{"compound": "α-quartz SiO2(0001) with 9.7 geminal silanols per nm²", "system": "etch step (*O)2SiF2 + FNO(g) → (*O)SiF3 + *ONO (FNO breaking the Si-O back bond), 1.44 nm² cell", "method": "r2SCAN+rVV10", "remark": "this method missed its lab check on barriers; a lower path may exist", "energy barrier from the adsorbed reactants to the transition state [eV]": 0.94, "transition-state energy minus the sum of the isolated reactant energies [eV]": 0.47, "reverse barrier height [eV]": 0.14}
{"compound": "clean Si(111)-2x2, adatom model", "system": "reaction Si2H6(g) → SiH3* + SiH3* (dissociative adsorption; SiH3 goes to the Si adatom and SiH3 to the Si rest atom) at an adatom and the nearest rest atom (bare Si and bare Si), surface cell area 1.54 nm²", "method": "rev-vdW-DF2//r2SCAN+rVV10", "remark": "r2SCAN+rVV10 missed its lab check on barriers", "activation barrier from the adsorbed state [eV]": 0.52, "ΔE‡ measured from the infinitely separated reactants [eV]": 0.12, "activation energy of the reverse reaction [eV]": 2.10, "overall energy barrier (largest rise from any state to a later one) [eV]": 0.52}